At the r2SCAN+rVV10 level, an m-ZrO2 (110) slab in vacuum (P21/c, 12 cation layers) (pristine surface) (remark: the same calculation in HSE06 missed its lab check; the k-mesh can miss a band edge) shows a bulk-referenced ionization potential (average of the two surfaces) of 6.12 eV. According to HSE06 on r2SCAN+rVV10 geometries, an m-HfO2 (110) slab in vacuum (P21/c, 8 cation layers) (pristine surfaces, 2D lattice optimized, areas of the initial as-cut cell) (remark: this method missed its lab check; the k-mesh can miss a band edge) has a bulk-referenced ionization potential (average of the two surfaces) of 6.91 eV. According to one-shot HSE06 on r2SCAN+rVV10 orbitals and geometries, an m-Hf0.5Zr0.5O2 (111) slab in vacuum (P21/c, 5 cation layers) (alternating Hf and Zr planes, 4 H2O adsorbed per 49 Å² cell on each surface) (remark: not checked against measurements; sensitive to the arrangement of H; the k-mesh can miss a band edge) has an E_vac − E_VBM at the surface with the higher E_vac of 7.15 eV, an E_vac − E_VBM at the surface with the lower E_vac of 7.04 eV, an electron affinity χ on the side with the higher vacuum level of 1.56 eV, an electron affinity χ at the face with the lower vacuum level of 1.45 eV and a theoretical E_gap (counting any surface states) of 5.59 eV.